Simulation summary

Within GGA-PBEsol, Sm6IrO12 (samarium iridium oxide) [No. 148] (remark: doubtful) is found to have a magnetic moment of 1.42 μB per atom.

SrNa2SiS3Se [No. 8] was studied in LDA, where its electron band mass equals 0.26 mₑ.

Within HISS, TiSiC2 [R3m] (+2% biaxial strain in the (0001) plane) is found to have a theoretical bandgap energy of 2.17 eV.

Within GGA-PBEsol, Mg2Zn3STe4 [No. 160] is found to have an incompressibility of 46 GPa.